compound; symmetry; case; theory; remark; substitution energy [eV]
PdNi2Ge2 (palladium nickel germanide); P1, #1; Au substituting for Pd (AuPd) (12-fold site), 1 out of 6; WC; doubtful: it includes the strain energy of another functional's geometry; 1.03